Al₅PtPdBa (space group Imm2) by r2SCAN => n(Al 3p) per atom summed over filled states 2.2, Al 3p-band center vs. EF (occupied states) -3.24 eV
Y2CoPt (space group Pmc21) by r2SCAN => n(Y 4d) per atom summed over filled states 2.0, Y 4d-band center vs. EF (occupied states) -2.20 eV, n(Co 3d) per atom summed over filled states 7.8, Co 3d-band center vs. EF (occupied states) -2.04 eV, n(Pt 5d) per atom summed over filled states 9.0, Pt 5d-band center vs. EF (occupied states) -3.78 eV
Y3Au4Ga4 (space group Immm) by r2SCAN => n(Y 4d) per atom summed over filled states 2.0, Y 4d-band center vs. EF (occupied states) -2.70 eV, n(Au 5d) per atom summed over filled states 9.5, Au 5d-band center vs. EF (occupied states) -5.29 eV, n(Ga 4s) per atom summed over filled states 1.2, Ga 4s-band center vs. EF (occupied states) -6.65 eV
V3O5F (space group Pmn21) by r2SCAN+U => n(V 3d) per atom summed over filled states 3.0, vanadium 3d band centre (filled states only, valence band top at zero) -3.34 eV, n(O 2p) per atom summed over filled states 4.9, oxygen 2p band centre (filled states only, valence band top at zero) -4.31 eV, n(F 2p) per atom summed over filled states 5.6, fluorine 2p band centre (filled states only, valence band top at zero) -5.87 eV